Formula	Space group	Case	Functional	Remark	Result
NiPo	P6_3/mmc	(10-10) slab, 3.6 Å film	DFT-HSE06	-	calculated band gap 0.00 eV
WRu3Si2	P4/mmm	neutral Ru vacancy (13-fold site), 24-atom cell	rev-vdW-DF2	-	density of states within about 0.4 eV of the Fermi level 0.467 states/eV per atom
chalcopyrite CdGeAs2	-	platinum substitutional on germanium, 1 in 8	LAK	doubtful: it includes the strain energy of another functional's geometry	substitution energy 0.68 eV
CoRu3Sc4	I4/mmm	(100) slab, 4.4 Å film	HSE03	-	density of states within about 0.2 eV of the Fermi level 0.522 states/eV per atom; spin polarisation near the Fermi level -15.77 %; largest spin moment on one atom 1.907 μB
Au2Ti	I4/mmm	(101) slab, 9.5 Å film	DFT-r2SCAN	-	density of states within about 0.2 eV of the Fermi level 0.656 states/eV per atom; spin polarisation near the Fermi level 12.75 %; largest spin moment on one atom 0.754 μB
CdCsAs	P4/nmm	(100) slab, 9.2 Å film	DFT (LDA)	doubtful: it includes the strain energy of another functional's geometry	surface energy 0.53 J/m2
kesterite-type ZnCu2GeTe4	-	boron substitutional on zinc, 1 in 5	DFT-PBEsol	-	substitution energy 2.20 eV
Co4Ir	I4/m	-	SCAN+rVV10	doubtful: it includes the strain energy of another functional's geometry	energy of formation -0.04 eV/atom
Y2ZnAl	Amm2	neutral Y interstitial, 24-atom cell, from the pure elements	DFT-HSE06	doubtful: it includes the strain energy of another functional's geometry	defect formation energy 2.66 eV
Rh3Ir	Pm-3m	(111) slab, 10.9 Å film	optB88-vdW	doubtful: it includes the strain energy of another functional's geometry	surface energy 2.37 J/m2
ScIr2In	P4/mmm	neutral In vacancy, 32-atom cell, from the pure elements	DFT-PBEsol	-	defect formation energy 3.43 eV
BiSb3S3Te3	Pm	2D form, 2 layers	DFT (LDA)	doubtful	ionization energy 5.16 eV